First-principles data

Crystal; Case; Method; Remark; Schottky barrier for electrons ΦBn (P away from the contact) [eV]; Electron injection barrier at the electrode to which the polarization points [eV]; Hole barrier height for polarization directed away from the interface [eV]; Φp (P pointing toward the interface) [eV]
a shorted capacitor of polar (Pca21) Hf0.5Zr0.5O2 (001) between Ir(110) electrodes; 8 cation planes thick, ordered alloy, fcc Ir strained to fit the film, abrupt single-domain model, polarization counted from cubic fluorite; PBEsol on r2SCAN+rVV10 geometries; the same calculation in HSE06 missed its lab check; 1.97; 2.06; 2.07; 1.98